Computed values

Ir (Fm-3m), Al-O complex (substitutional Al and off-center substitutional O on two Ir sites), supercell, N<sub>sites</sub> = 108 / r2SCAN meta-GGA (remark: not checked against measurements; may include binding to the vacancy beside O; only an order of magnitude, with no vibrational entropy) / log10 of the equilibrium pairing constant (the pairs' concentration over the product of the lone atoms', all per host atom, in dilute solution at 100 °C) 13.2 / log10 of the equilibrium pairing constant (the pairs' concentration over the product of the lone atoms', all per host atom, in dilute solution at 400 °C) 7.5
amorphous HfO<sub>2</sub> surface with OH at an areal density of 6.7 nm⁻², C atom (bonded to 3 H and C) of intact adsorbed BuNH2, coverage = 0.84/nm2 / r²SCAN+rVV10 (remark: one small patch, and a learned potential made the glass) / bond length C-H 1.09 Å / bond length C-C 1.52 Å / height above the adsorbate-free surface's top heavy atom 0.9 Å
monoclinic HfO2(010) between Pt(111) electrodes, O atom (bonded to 4 Hf at 2.13 to 2.31 Å; 4.2 Å into the monoclinic HfO2(010) from the electrode's outer plane) in a stack / PBEsol ΔSCF on r²SCAN geometries (remark: atoms' shifts narrowly missed their lab check; one small model of the interface; the oxide's binding energies are probably too high) / core-level O 1s binding energy (from the Fermi level, calibrated to one measured line) 530.38 eV
reaction Ru(cymene)(chd)* → Ru(cyclo[CH2CHCHCHCHCH])(cymene)* + H* on Ru(0001) precovered with 0.6 cymene per nm², 1.59 nm² cell, chd: 1,3-cyclohexadiene, cymene: p-cymene / harmonic transition-state theory on rev-vdW-DF2 (remark: this method missed its lab check on clean surfaces' barriers; may be too fast, as any rise to the separated fragments isn't counted) / log10 of the forward rate constant in s⁻¹ (200 °C) 5.1 / log10 of the forward rate constant in s⁻¹ (300 °C) 6.5 / log10 of the forward rate constant in s⁻¹ (400 °C) 7.5
α-cristobalite SiO<sub>2</sub>(101) with a single-silanol surface concentration of 4.9 × 10¹⁴ cm⁻², reaction O-AlCl2* + OH → O-AlCl(OH)* + Cl (ligand's substitution by a radical; following O-H* + AlCl3 → O-AlCl2* + HCl; the grafted Al is bonded to one O and one OH of the surface), 1.63 nm² supercell / HSE06-D3(BJ)//r²SCAN+rVV10 (remark: not checked against measurements) / transition-state energy (relative to the separated reactants) -0.69 eV / reverse barrier (from the adsorbed products) 0.21 eV
glassy InGaZnO<sub>4</sub>, Zn atom (bonded to 4 O; to 5 O without the defect; 3.55 Å from the defect) at an O vacancy (charge +2; the missing O was bonded to 1 In, 1 Ga and 1 Zn; nearest metals In at 1.7 Å, Zn at 2.1 Å, Zn at 3.0 Å, Ga at 3.1 Å and Ga at 3.4 Å) / LAK on r²SCAN geometries (remark: such values missed their lab check; a learned potential made the glass; includes a lasting rearrangement of the glass) / quadrupole coupling C_Q of ⁶⁷Zn -24.7 MHz
bare NiSi(010), in the setting Pnma, whose b is the shortest axis, N atom (bonded to 3 H, and to Si of the surface) of intact adsorbed NH3, coverage 0.89 per nm² / RPBE ΔSCF on r²SCAN+rVV10 geometries (remark: not checked against measurements; the thin slab distorts; the surface is metastable, as it has a lower form) / core-level N 1s binding-energy shift (relative to N bonded to 3 H in gaseous NH3, after adding the adsorbate-free surface's work function) 0.15 eV
Si dangling bond (backed by two Ge and one Si) with added CH3 near the interface of HfO2/SiO2 on Si0.75Ge0.25(001) strained to Si, 0.6 Å into the Si<sub>0.75</sub>Ge<sub>0.25</sub> from interface 4, lower (001) face of Si<sub>0.75</sub>Ge<sub>0.25</sub> against SiO<sub>2</sub> / HISS (remark: one site in one model; the site was built around H, so may be tight; a lower structure may be missing; not checked against measurements) / binding energy (positive if bound) relative to a free CH3 radical (charge 0 before and after) 2.12 eV / binding energy (positive if bound) relative to a free CH3 radical (Fermi level at the VBM of Si0.75Ge0.25) 2.12 eV / binding energy (positive if bound) relative to a free CH3 radical (Fermi level at mid-gap of Si0.75Ge0.25) 2.12 eV / binding energy (positive if bound) relative to a free CH3 radical (Fermi level at the CBM of Si0.75Ge0.25) 1.76 eV
amorphous In-Ga-Zn-O (In:Ga:Zn = 1:3:2), O atom (bonded to 1 In, 1 Ga and 1 Zn; 3.44 Å from the defect) at interstitial H (charge +1; as a hydroxyl; nearest metals Ga at 2.5 Å, Zn at 2.6 Å, Zn at 2.6 Å, Zn at 2.7 Å and Zn at 2.7 Å) / LAK on r²SCAN geometries (remark: such values missed their lab check; a learned potential made the glass) / quadrupole coupling C_Q of ¹⁷O 2.02 MHz
CH<sub>2</sub>CHCHCH<sub>2</sub> on the (110) surface of molybdenum / rev-vdW-DF2 / zero-point energy change on adsorption -0.1 eV / net Bader charge on the adsorbate -1.16 e / work function change on adsorption (one adsorbate per 1.12 nm²) -0.56 eV / highest harmonic wavenumber of the adsorbate 3065 cm-1
orthorhombic (Pca2_1) HfO<sub>2</sub>(001) ferroelectric capacitor with Mo-terminated MoN(0001) electrodes at zero bias, film thickness 8 cation planes, NiAs-type MoN electrodes strained to the film, sharp interfaces, single domain, cubic fluorite reference for P, plane index increasing in the direction of P / r²SCAN+rVV10 (remark: not checked against measurements; the electrode is strained by up to 5.7%) / out-of-plane polar cation-anion offset in cation plane 2 0.29 Å / out-of-plane polar cation-anion offset in cation plane 3 0.31 Å / out-of-plane polar cation-anion offset in cation plane 4 0.31 Å / out-of-plane polar cation-anion offset in cation plane 5 0.31 Å / out-of-plane polar cation-anion offset in cation plane 6 0.32 Å / out-of-plane polar cation-anion offset in cation plane 7 0.32 Å
SiMe(OMe)3 adsorbed on bare Cu(111), adsorbed as the whole molecule, 1.14 per square nanometre / vdW-DF2 (remark: the same calculation in r2SCAN+rVV10 missed its lab check) / adsorption energy (negative if bound) -0.57 eV
rock-salt SnAs, after r2SCAN structural relaxation / HSE06 hybrid DFT / mean Fermi velocity 16.4 ×10⁵ m/s
AlMeCl2 adsorbed on amorphous Al2O3 with 7.2 OH per nm², coverage 0.90 per nm², intact / RPBE-D3//r²SCAN+rVV10 (remark: not checked against measurements; one small patch, and a learned potential made the glass; counts from the monomer, though the vapour can be largely dimers; the surface is metastable, as it has a lower form) / adsorption energy (negative if bound) -2.23 eV
Cl-loss channel forming WBr⁻ in DEA to gaseous WClBr / B2GP-PLYP-D3(BJ)//ωB97X-D3(BJ) (remark: not checked against measurements; a ground state's spin is unsure) / thermochemical threshold energy at 0 K 2.99 eV
clean Si(001)-2×1, with its top layer of Ge, reaction Te (adatom) + Ge (top layer) → Te (top layer) + Ge (adatom) (incorporation of an adatom), 2.36 nm² supercell / r²SCAN+rVV10 (remark: includes a rearrangement of the surface; its k-points omit Γ, so the gap may be too wide) / theoretical gap of the thin slab with its surface states (with Te in the top layer, and the Ge atom that it displaced as an adatom nearby) 0.74 eV
the gas-phase reaction [Ir(CO)4]2 → 2 Ir(CO)4 / a collision-limit estimate on ωB97M(2)//PBE0-D3(BJ) (remark: not checked against measurements; the dimer is a loose pair) / log10 of an upper bound on the high-pressure rate constant in s⁻¹ (200 °C) -4.8 / log10 of an upper bound on the high-pressure rate constant in s⁻¹ (300 °C) -0.4 / log10 of an upper bound on the high-pressure rate constant in s⁻¹ (400 °C) 2.6
the reaction SiCH3* → CH3* + Si* on Ni(111) / r²SCAN+rVV10//rev-vdW-DF2 (remark: not checked against measurements) / reaction energy (each species adsorbed separately) 0.60 eV
WF<sub>4</sub> on the (110) surface of tungsten / rev-vdW-DF2 (remark: this method missed its lab check on binding energies) / harmonic free energy of adsorption at 10 Pa (200 °C) -2.97 eV / harmonic free energy of adsorption at 10 Pa (300 °C) -2.69 eV / harmonic free energy of adsorption at 10 Pa (400 °C) -2.42 eV
amorphous In-Ga-Zn-O (In:Ga:Zn = 1:1:2), Ga atom (bonded to 4 O at 1.81 to 1.94 Å), no defects, quench #6 / r²SCAN with semicore states (remark: such values missed their lab check; a learned potential made the glass; the sign means little, as η is near 1) / quadrupole coupling C_Q of ⁷¹Ga 22.4 MHz
hexafluoroacetylacetone (enol) adsorbed on Si(100)-(2×1), with one OH and one H on each dimer, and every OH on the same side of the row, coverage 0.85 per nm², intact / r²SCAN+rVV10 (remark: at best metastable, as a reacted form is lower in r2SCAN+rVV10) / net Bader charge on the adsorbate -0.03 e / vacuum level shift on adsorption 0.01 eV
[Bi(H<sub>2</sub>O)<sub>8</sub>]³⁺ + C<sub>3</sub>H<sub>4</sub>N<sub>2</sub> ⇌ [Bi(C<sub>3</sub>H<sub>4</sub>N<sub>2</sub>)(H<sub>2</sub>O)<sub>7</sub>]³⁺ + H<sub>2</sub>O in water, ligand, in any protonation state: pyrazole / ωB97M-V/C-PCM//B3LYP-D4 with no outer waters (remark: the same calculation in ωB97M-V/SMD missed its lab check) / log10 of the binding constant at 25 °C 2.7
splitting of Si(OH)<sub>3</sub>-OH at its Si-O bond by HF with water as the solvent, explicit solvation by 2 further H2O, 1 mol dm⁻³ etchant, by an associative mechanism / ωB97M-V/SMD//B3LYP-D4 (remark: this method missed its lab check; in ωB97M-V/SMD it lies below a neighboring minimum, so is no barrier from that side) / Gibbs energy of the second transition state relative to the separated reactants (2 H transfers, 25 °C) 51.8 kJ/mol
amorphous In-Ga-Zn oxide (In:Ga:Zn = 2:1:1), metal atom (of those within 4 Å) whose 1s level changes most at an O vacancy (charge +2) / r²SCAN ΔSCF (remark: not checked against measurements; a learned potential made the glass; without the cell's charged background, about 0.2 eV higher per unit of positive charge; some sites include a lasting rearrangement of the glass) / core-level In 3d binding-energy shift (relative to its element's mean in the defect-free film, mean over the 6 sites where it's bonded to 4 O) 0.58 eV / core-level In 3d binding-energy shift (relative to its element's mean in the defect-free film, mean over the 5 sites where it's bonded to 5 O) 0.45 eV
F-doped amorphous In-Zn-O (one F_O, In:Zn = 1:3), charge -1, as a fluoride ion, with two electrons trapped near it, with F bonded to Zn at 2.11 Å, Zn at 2.13 Å, Zn at 2.20 Å, In at 2.31 Å / r2SCAN meta-GGA (remark: a learned potential made the glass; in a larger cell the conduction band may take its electrons) / highest harmonic wavenumber of the defect's atoms, with the host held 309 cm-1 / Bader charge of that F -0.81 e
N(CH<sub>3</sub>)<sub>2</sub>* dissociation to CH<sub>3</sub>NCH<sub>2</sub>* + H* on the TiN(100) surface exposing both N and Ti / harmonic transition-state theory on optB88-vdW//rev-vdW-DF2 (remark: the same calculation in rev-vdW-DF2 missed its lab check on barriers; the saddle has no imaginary mode on a rigid slab) / log10 of the forward rate constant in s⁻¹ (200 °C) 3.1 / log10 of the forward rate constant in s⁻¹ (300 °C) 4.7 / log10 of the forward rate constant in s⁻¹ (400 °C) 5.8 / log10 of the backward rate constant in s⁻¹ (300 °C, per site at unit coverages) 12.4
a free-standing (011) film of 12 cation layers cut from polar orthorhombic (Pca21) ZrO2, polar axis c, bare, faces named by its polarization as cut / r²SCAN on r²SCAN+rVV10 geometries (remark: not checked against measurements) / energy of the crystal that it was cut from relative to the bulk monoclinic (P21/c) phase 50.0 meV per cation
gaseous VO(OMe)⁻, quartet, anion of: methoxooxovanadium / r²SCAN-D4//ωB97X-D3(BJ) (remark: the doublet is spin-contaminated, so the true gap may differ much) / electronic energy of the doublet relative to the quartet 0.40 eV
SiOCN (amorphous, 11 at% H, model formula Si<sub>40</sub>O<sub>40</sub>N<sub>18</sub>C<sub>10</sub>H<sub>14</sub>), reaction Si-C + H2 → Si-H + H-C of one molecule with one Si-C bond, at one 1.99 Å bond picked for a low transition state, with the attacked Si bonded to 2 O, 1 N and 1 C, and the leaving C to 4 Si at angles of 101°, 109° and 119° to the bond / r²SCAN on r²SCAN+rVV10 geometries (remark: barely checked against measurements; the glass is a bond-switching model; other bonds change too; probably about 0.2 eV too low, to judge by coupled cluster on molecules) / transition-state energy (relative to the free gas and the empty glass) 2.00 eV / activation barrier (from the molecule's lowest state beside the bond) 2.05 eV
the reaction cyclo[C(CCH3)CCHCHCH]* → cyclo[C(CCH2)CCHCHCH]* + H* on Al/Ni-terminated NiAl(110) / harmonic transition-state theory on RPBE//rev-vdW-DF2 / log10 of the forward rate constant in s⁻¹ (200 °C) 5.9 / log10 of the forward rate constant in s⁻¹ (300 °C) 7.1 / log10 of the forward rate constant in s⁻¹ (400 °C) 8.0 / log10 of the backward rate constant in s⁻¹ (300 °C, per site at unit coverages) 8.1
gas-phase dissociation SiH3(Me-amd) → SiH2(Me-amd) + H, Me-amd: N,N'-dimethylacetamidinato / PBE0-D3(BJ)//ωB97X-D3(BJ) (remark: not checked against measurements) / bond dissociation energy at 0 K 3.67 eV
amorphous Si<sub>3</sub>N<sub>4</sub> with surface densities of 4.3 NH<sub>2</sub> and 4.3 NH per nm², tricarbonyl(1,3-cyclohexadiene)ruthenium adsorbed, in-plane cell area 1.16 nm², pressure of the gas 10 Pa / transition-state theory on optB88-vdW//r²SCAN+rVV10 (remark: not checked against measurements; one patch of a glass that a learned potential made; the slab has a lower form) / log10 of the equilibrium fractional coverage by the intact molecule, ignoring reactions (250 °C) -5.8